Calculations on a neutral molybdenum vacancy (site 2 of 5) in Mo₅NbP₇Ta (P3m1, No. 156) (42 atoms per supercell, pure elements as reference) with r2SCAN-L (remark: doubtful: it includes the strain energy of another functional's geometry) yield a formation energy of 2.45 eV.